Ga₂O₃ (amorphous), O atom (bonded to 3 Ga; 3.24 Å from the defect) at an O vacancy holding two H (charge 0; as two H on metals; the missing O was bonded to 3 Ga; nearest metals Ga at 1.7 Å, Ga at 2.1 Å, Ga at 2.9 Å, Ga at 3.2 Å and Ga at 3.5 Å); DFT (r2SCAN) (remark: such values missed their lab check; a learned potential made the glass); ¹⁷O quadrupole coupling constant (C_Q): 5.54 MHz; asymmetry parameter η of the electric field gradient tensor: 0.13
amorphous 1:4:1 indium-gallium-zinc oxide, O atom (bonded to 1 In and 2 Ga; 3.27 Å from the defect) at an O vacancy (charge +2; the missing O was bonded to 3 Ga; nearest metals Ga at 2.4 Å, Ga at 2.7 Å, Ga at 2.9 Å, Ga at 3.3 Å and Ga at 3.5 Å); LAK on r2SCAN geometries (remark: such values missed their lab check; a learned potential made the glass); ¹⁷O quadrupole coupling constant (C_Q): 5.03 MHz
amorphous In-Zn-O with In:Zn = 2:1, O atom (bonded to 1 In and 3 Zn; 3.58 Å from the defect) at an O vacancy holding one H (charge +1; as H on metal; the missing O was bonded to 4 In and 1 Zn; nearest metals Zn at 2.1 Å, In at 2.3 Å, In at 2.3 Å, In at 2.5 Å and In at 2.7 Å); HSE06 on r2SCAN geometries (remark: such values missed their lab check; a learned potential made the glass; the sign means little, as η is near 1); ¹⁷O quadrupole coupling constant (C_Q): 2.60 MHz
amorphous In-Zn-O with In:Zn = 1:2, O atom (bonded to 2 In and 2 Zn at 2.00 to 2.20 Å), undefected host, quenched structure no. 7; DFT (r2SCAN) (remark: such values missed their lab check; a learned potential made the glass); ¹⁷O quadrupole coupling constant (C_Q): -2.75 MHz; asymmetry parameter η of the electric field gradient tensor: 0.79
amorphous In-Ga-O with In:Ga = 1:5, O atom (of a hydroxyl; neighbours Ga at 1.88 Å (which has 5 O), Ga at 1.88 Å (4 O); H at 0.971 Å; 0.97 Å from the defect) at interstitial H (charge +1; as a hydroxyl; nearest metals Ga at 2.4 Å, Ga at 2.5 Å, Ga at 2.7 Å, Ga at 2.7 Å and In at 3.5 Å); HSE06 on r2SCAN geometries (remark: such values missed their lab check; a learned potential made the glass; includes a lasting rearrangement of the glass); ¹⁷O quadrupole coupling constant (C_Q): 7.42 MHz; asymmetry parameter η of the electric field gradient tensor: 0.71
amorphous In-Ga oxide (In:Ga = 3:1), O atom (bonded to 2 In and 1 Ga; 2.81 Å from the defect) at interstitial H (charge -1; as H on metal; nearest metals In at 1.9 Å, In at 2.0 Å, Ga at 2.7 Å, In at 3.2 Å and In at 3.2 Å); LAK on r2SCAN geometries (remark: such values missed their lab check; a learned potential made the glass; usually not the lowest form at this charge; includes a lasting rearrangement of the glass); ¹⁷O quadrupole coupling constant (C_Q): 5.61 MHz
amorphous Ga-Zn oxide (Ga:Zn = 1:5), O atom (bonded to 4 Zn; 3.92 Å from the defect) at interstitial H (charge -1; as a hydroxyl; nearest metals Zn at 2.5 Å, Zn at 2.5 Å, Zn at 3.3 Å, Zn at 3.4 Å and Zn at 3.6 Å); DFT (r2SCAN) (remark: such values missed their lab check; a learned potential made the glass; it may ionize in a larger cell; metals trap two of the electrons, and in HSE06 such forms are almost never as stable as charge +1); ¹⁷O quadrupole coupling constant (C_Q): 1.75 MHz; asymmetry parameter η of the electric field gradient tensor: 0.49
amorphous In-Ga oxide (In:Ga = 2:1), O atom (bonded to 2 In and 2 Ga; to 2 In and 1 Ga without the defect; 3.33 Å from the defect) at interstitial H (charge -1; as H on metal; nearest metals In at 1.7 Å, Ga at 2.6 Å, In at 2.8 Å, In at 3.0 Å and In at 3.4 Å); HSE06 on r2SCAN geometries (remark: such values missed their lab check; a learned potential made the glass; usually not the lowest form at this charge; includes a lasting rearrangement of the glass); ¹⁷O quadrupole coupling constant (C_Q): 2.06 MHz
amorphous Ga-Zn-O with Ga:Zn = 1:2, O atom (of a hydroxyl; neighbours Ga at 1.90 Å (which has 4 O), Ga at 2.24 Å (5 O), Zn at 2.28 Å (4 O); H at 0.979 Å; 0.98 Å from the defect) at interstitial H (charge +1; as a hydroxyl; nearest metals Ga at 2.4 Å, Zn at 2.5 Å, Zn at 2.5 Å, Zn at 2.7 Å and Zn at 2.7 Å); DFT (r2SCAN) (remark: such values missed their lab check; a learned potential made the glass; includes a lasting rearrangement of the glass; the sign means little, as η is near 1); ¹⁷O quadrupole coupling constant (C_Q): -5.67 MHz; asymmetry parameter η of the electric field gradient tensor: 0.93
amorphous 2:3:1 indium-gallium-zinc oxide, O atom (bonded to 1 In and 2 Ga; 3.22 Å from the defect) at an O vacancy with one H 2.1 Å away (charge -1; as H on metal; the missing O was bonded to 1 In and 2 Ga; the metals nearest to the vacant site are Ga at 1.6 Å, Ga at 1.6 Å, In at 2.3 Å, Ga at 3.5 Å and Ga at 3.8 Å); DFT (r2SCAN) (remark: such values missed their lab check; a learned potential made the glass; metals trap two of the electrons, and in HSE06 such forms are almost never as stable as charge +1); ¹⁷O quadrupole coupling constant (C_Q): 6.18 MHz; asymmetry parameter η of the electric field gradient tensor: 0.57
amorphous 1:3:6 indium-gallium-zinc oxide, O atom (bonded to 1 Ga and 2 Zn at 1.82 to 1.91 Å), undefected host, quenched structure no. 7; DFT (r2SCAN) (remark: such values missed their lab check; a learned potential made the glass); ¹⁷O quadrupole coupling constant (C_Q): 5.05 MHz; asymmetry parameter η of the electric field gradient tensor: 0.49
amorphous 1:2:1 indium-gallium-zinc oxide, O atom (bonded to 1 In and 2 Ga; 2.71 Å from the defect) at an O vacancy (charge +2; the missing O was bonded to 1 In and 2 Ga; nearest metals Ga at 2.0 Å, In at 2.4 Å, Ga at 3.0 Å, Ga at 3.1 Å and Ga at 3.2 Å); LAK on r2SCAN geometries (remark: such values missed their lab check; a learned potential made the glass); ¹⁷O quadrupole coupling constant (C_Q): 4.75 MHz
amorphous 3:2:1 indium-gallium-zinc oxide, O atom (bonded to 3 In; 2.31 Å from the defect) at interstitial H (charge -1; as a hydroxyl; nearest metals Ga at 2.6 Å, In at 2.7 Å, In at 2.8 Å, In at 3.0 Å and In at 3.4 Å); HSE06 on r2SCAN geometries (remark: such values missed their lab check; a learned potential made the glass; it may ionize in a larger cell; metals trap two of the electrons, and in HSE06 such forms are almost never as stable as charge +1); ¹⁷O quadrupole coupling constant (C_Q): 4.76 MHz
amorphous Ga-Zn-O with Ga:Zn = 2:1, O atom (bonded to 2 Ga and 1 Zn; 2.54 Å from the defect) at an O vacancy with one H 3.5 Å away (charge -1; as H on metal; the missing O was bonded to 2 Ga and 1 Zn; the metals nearest to the vacant site are Ga at 1.3 Å, Ga at 1.8 Å, Zn at 2.1 Å, Ga at 3.2 Å and Ga at 3.5 Å); HSE06 on r2SCAN geometries (remark: such values missed their lab check; a learned potential made the glass; metals trap two of the electrons); ¹⁷O quadrupole coupling constant (C_Q): 4.33 MHz
amorphous 3:1:2 indium-gallium-zinc oxide, O atom (bonded to 3 In and 1 Zn; 3.77 Å from the defect) at interstitial H (charge +1; as a hydroxyl; nearest metals Zn at 2.4 Å, Zn at 2.5 Å, Zn at 2.7 Å, Zn at 2.8 Å and Ga at 3.1 Å); LAK on r2SCAN geometries (remark: such values missed their lab check; a learned potential made the glass); ¹⁷O quadrupole coupling constant (C_Q): -2.32 MHz
amorphous In-Ga-O with In:Ga = 1:2, O atom (bonded to 1 In and 2 Ga; 2.90 Å from the defect) at interstitial H (charge +1; as a hydroxyl; nearest metals Ga at 2.3 Å, Ga at 2.4 Å, In at 2.5 Å, Ga at 3.0 Å and In at 3.0 Å); DFT (r2SCAN) (remark: such values missed their lab check; a learned potential made the glass; the sign means little, as η is near 1); ¹⁷O quadrupole coupling constant (C_Q): -2.33 MHz; asymmetry parameter η of the electric field gradient tensor: 0.98
amorphous Ga-Zn-O with Ga:Zn = 5:1, O atom (bonded to 2 Ga and 1 Zn at 1.85 to 1.99 Å), undefected host, quenched structure no. 3; DFT (r2SCAN) (remark: such values missed their lab check; a learned potential made the glass); ¹⁷O quadrupole coupling constant (C_Q): 5.03 MHz; asymmetry parameter η of the electric field gradient tensor: 0.69
amorphous 2:1:3 indium-gallium-zinc oxide, O atom (bonded to 1 In and 2 Ga; 3.46 Å from the defect) at an O vacancy (charge +2; the missing O was bonded to 2 In and 1 Zn; nearest metals In at 2.3 Å, In at 2.5 Å, Zn at 2.8 Å, Ga at 2.9 Å and Ga at 3.0 Å); DFT (r2SCAN) (remark: such values missed their lab check; a learned potential made the glass); ¹⁷O quadrupole coupling constant (C_Q): 4.76 MHz; asymmetry parameter η of the electric field gradient tensor: 0.07
amorphous In-Zn oxide (In:Zn = 5:1), O atom (bonded to 4 In at 2.14 to 2.31 Å), defect-free, quenched sample 7; DFT (r2SCAN) (remark: such values missed their lab check; a learned potential made the glass); ¹⁷O quadrupole coupling constant (C_Q): 1.97 MHz; asymmetry parameter η of the electric field gradient tensor: 0.48
amorphous In2O3, O atom (bonded to 4 In; 3.54 Å from the defect) at an O vacancy holding one H (charge +1; as H on metal; the missing O was bonded to 4 In; nearest metals In at 2.0 Å, In at 2.3 Å, In at 2.4 Å, In at 2.8 Å and In at 4.0 Å); LAK on r2SCAN geometries (remark: such values missed their lab check; a learned potential made the glass); ¹⁷O quadrupole coupling constant (C_Q): 2.02 MHz
amorphous InGaZnO4 of low density (5.24 g/cm³), O atom (bonded to 1 In and 2 Ga; 2.93 Å from the defect) at an O vacancy with one H 2.5 Å away (charge -1; as H on metal; the missing O was bonded to 1 In and 2 Zn; the metals nearest to the vacant site are Zn at 1.2 Å, In at 1.9 Å, Zn at 2.8 Å, Ga at 3.1 Å and Ga at 3.4 Å); LAK on r2SCAN geometries (remark: such values missed their lab check; a learned potential made the glass; metals trap two of the electrons, and in HSE06 such forms are almost never as stable as charge +1); ¹⁷O quadrupole coupling constant (C_Q): 4.41 MHz
amorphous Ga-Zn-O with Ga:Zn = 1:1, O atom (bonded to 2 Ga and 1 Zn; 3.39 Å from the defect) at interstitial H (charge +1; as a hydroxyl; nearest metals Ga at 2.4 Å, Zn at 2.4 Å, Ga at 3.0 Å, Zn at 3.1 Å and Zn at 3.5 Å); DFT (r2SCAN) (remark: such values missed their lab check; a learned potential made the glass); ¹⁷O quadrupole coupling constant (C_Q): -4.28 MHz; asymmetry parameter η of the electric field gradient tensor: 0.83